DFT results

- GaAlSb2 (R3m): GGA-PBEsol average volume per atom 28.9 Å³/atom
- Au4 Ti1 (I4/m, no. 87), +1.5% [100] uniaxial strain: MACE-MPA-0 (machine-learned potential) average volume per atom 17.5 Å³/atom
- Au3 Bi2 Ge1 (I4/mmm, no. 139): r²SCAN average volume per atom 23.6 Å³/atom
- Cd3 Te5 Zn2 (I-4m2, no. 119): GGA-PBEsol average volume per atom 31.6 Å³/atom
- Au3 Ba2 Si1 (Pmm2, no. 25): PET-MAD-S 1.6 (machine-learned potential) average volume per atom 27.9 Å³/atom
- La3 Lu1 S4 (Cmmm, no. 65): r²SCAN average volume per atom 24.0 Å³/atom
- Al1 As2 In3 P2 (Pmm2, no. 25): r²SCAN average volume per atom 25.6 Å³/atom
- Al5 As3 N2 (R3m, no. 160): GGA-PBEsol average volume per atom 17.3 Å³/atom
- F1 La1 Se1 (P-6m2, no. 187): GGA-PBEsol average volume per atom 20.6 Å³/atom
- H2 Te1 Ti1 (R-3m, no. 166): optB88-vdW average volume per atom 13.1 Å³/atom
- ScNi4Pb (Cmmm): MACE-MPA-0 (machine-learned potential) average volume per atom 15.3 Å³/atom
- Hg1 S2 Zr1 (R-3m, no. 166): r²SCAN average volume per atom 26.0 Å³/atom